Simulation summary

## Ba2P (P-3m1)
r²SCAN+rVV10 results
magnetization M: 0.00 μB/atom